Simulation summary

Bis(cyclopentadienyl)dimethylhafnium adsorbed on a full inhibitor layer of pyridine (bound by pyridine → C5H4N* + ½ H2; 4.7 per nm²), less one molecule per cell, on clean Cu(111) (cell footprint 1.48 nm²) was studied in transition-state theory on rev-vdW-DF2//r2SCAN+rVV10 (remark: not checked against measurements; with estimated vibrations), where its lg(k_des/s⁻¹), molecular desorption, T = 150 °C equals 12.0. Within transition-state theory on HSE06-D3(BJ)//r2SCAN+rVV10, H2 adsorbed on a full inhibitor layer of aniline (bound by aniline → C6H6N* + H*; 1.4 per nm²) on dried a-SiO2 substrate with strained Si exposed at the surface and free OH at 1.4 groups/nm² (cell footprint 1.45 nm²) (remark: r2SCAN+rVV10 missed its lab check on layers' densities and losses; one patch of a glass that a learned potential made; the slab has a lower form) is found to have a lg(k_des/s⁻¹), molecular desorption, T = 450 °C of 13.1. Within transition-state theory on optB88-vdW//r2SCAN+rVV10, Mo(CO)6 adsorbed on a full inhibitor layer of hexanethiol (bound by HexSH → C6H13S* + ½ H2; 5.6 per nm²) on clean TiN(100) (cell footprint 1.78 nm²) (remark: not checked against measurements; its electronic state is in doubt; with estimated vibrations) is found to have a lg(k_des/s⁻¹), molecular desorption, T = 150 °C of 12.7.